Simulation summary

DFT-LDA predicts that orthorhombic ordered Bi2S1.5Se1.5 in Pmc2_1 has a computed band gap of 0.91 eV.
HSE gives the (010) surface of NaHClBr in Cm (6.6 Å film) an ionization potential of 7.23 eV.
GGA-PBEsol gives Pb_Ni in CaF2-type NiSi2 (1 in 16) a density of states within about 0.4 eV of the Fermi level of 0.375 states/eV per atom.
PET-OMat-S (machine-learned potential) gives tetragonal Ba2Cu2CoO2Se2 in I4/mmm (remark: doubtful: it relaxed to a cell whose proportions differ from the given one's by over 8%) a volume of 18.9 Å³ per atom.
r²SCAN gives Ge_Co in tetragonal Co2B in I4/mcm (1 in 16) a density of states within about 0.4 eV of the Fermi level of 0.612 states/eV per atom, a spin polarisation near the Fermi level of -56.20 %, a net spin moment of the cell of 17.34 μB and a largest spin moment on one atom of 1.563 μB.
SevenNet-l3i5+D3(BJ) (machine-learned potential) gives monoclinic Bi2Te2S in C2/m a shear modulus (Hill average) of 17.30 GPa, a Young's modulus (Hill average) of 44.46 GPa, an elastic constant C11 of 67.69 GPa, an elastic constant C12 of 25.22 GPa, an elastic constant C13 of 25.24 GPa and an elastic constant C33 of 37.30 GPa.
SOGGA gives neutral Pt_i in rhombohedral Ba6PtAu2Zn in R3 (30-atom cell) a density of states within about 0.4 eV of the Fermi level of 0.727 states/eV per atom.
r²SCAN predicts that a (100) surface slab of VCo4Ga3 (about 8 Å thick ({110} on the underlying cubic axes)) (remark: doubtful) has a net magnetic moment of 0.25 μB per atom.
GGA-PBEsol gives monoclinic Sc2Fe3RuC2P2 in Cm a density of states within about 0.4 eV of the Fermi level of 0.541 states/eV per atom and an energy of mixing from ScFe2CP and ScRu2CP in the Cmcm structure of 11.06 meV/atom.
HSE predicts that tetragonal ZrRu2SiGe in I4mm has a longitudinal speed of sound in a polycrystal of 6.144 km/s, a transverse speed of sound in a polycrystal of 3.204 km/s and an elastic Debye temperature of 424.9 K.
r2SCAN+D3(BJ) predicts that P_S (site 4 of 4) in trigonal PbZnS2 in P3m1 (1 in 16) has a substitution energy of 1.35 eV.
HSE predicts that a vanadium atom occupying a Ti lattice site (site 1 of 2) in rhombohedral Ti2AlC in R3m (1 in 14) has a substitution energy of 0.42 eV.
optB88-vdW gives La4PtNi2Pd in Pmm2 a density of states within about 0.4 eV of the Fermi level of 0.815 states/eV per atom.
optB88-vdW predicts that cubic Y2PdGa in Fm-3m has a computed band gap of 0.00 eV.
HSE predicts that rhombohedral RbNaLiAsCl6 in R3 has a volume of 29.6 Å³ per atom.
rVV10 predicts that a two-dimensional (2D) nanosheet of monoclinic VSn3S3Se5 in Pm (2 layers) has a work function of 5.70 eV.